{"compound": "copper hafnium nitride (CuHfN2)", "space_group": "P3m1", "system": "under uniaxial strain of -3% in the [0001] direction", "method": "DFT-LDA", "computed Eg [eV]": 0.00}
{"compound": "intermetallic MgMn", "space_group": "Pm-3m", "method": "DFT-LDA", "remark": "not the ground state", "computed Eg [eV]": 0.00}